Crystal & Symmetry & Case & Functional & Remark & Result \\
\hline
TiPd$_2$Ag$_4$ & C2/m & +1% [010] uniaxial strain, lateral dimensions fixed & BLYP & - & density of states within about 0.2 eV of the Fermi energy 0.474 states/eV per atom \\
ScNiCr2O6 & R3 & -3.6% uniaxial strain along [11-20] & r²SCAN & - & density of states within about 0.2 eV of the Fermi energy 0.396 states/eV per atom; DOS spin polarization near E$_F$ 99.99 %; largest local spin magnetic moment μ$_{spin}$ 2.630 μB; E$_{strained}$ − E$_{unstrained}$ 8.960 meV per atom; uniaxial stress (+ tensile, − compressive) -8.047 GPa \\
Y$_2$ScIrIn$_3$Sn$_2$ & Amm2 & - & HSE06 & - & density of states within about 0.2 eV of the Fermi energy 0.222 states/eV per atom \\
Zr2PtSi2 & Immm & - & r²SCAN & - & density of states within about 0.2 eV of the Fermi energy 0.509 states/eV per atom; isotropic shear modulus μ (Hill approximation) 103.6 GPa; modulus of elasticity (Hill average) 259.6 GPa; Hill-averaged Poisson ratio 0.253; longitudinal wave velocity of the polycrystalline aggregate 6.068 km/s; isotropic aggregate V$_S$ 3.489 km/s \\
A15 Mo$_3$Al & Pm$\bar{3}$n & +1.5% biaxial strain parallel to (111) & PBEsol & doubtful: the average over energy may be far from the value at the Fermi level itself, and can even change the other way & density of states within about 0.2 eV of the Fermi energy 0.454 states/eV per atom \\
BeCu3O4 & P-43m & - & PBEsol & - & density of states within about 0.2 eV of the Fermi energy 0.687 states/eV per atom \\
UAgGa & P6$_3$/mmc & - & PBEsol & - & density of states within about 0.2 eV of the Fermi energy 1.380 states/eV per atom; DOS spin polarization near E$_F$ 50.03 %; isotropic shear modulus μ (Hill approximation) 60.63 GPa; modulus of elasticity (Hill average) 154.1 GPa; elastic stiffness constant C$_{11}$ 196.6 GPa; elastic stiffness constant C$_{12}$ 89.67 GPa \\
ZrTaGa$_4$ & P6/mmm & at the lattice parameters of ZrScGa$_4$ & PBEsol & - & density of states within about 0.2 eV of the Fermi energy 0.874 states/eV per atom \\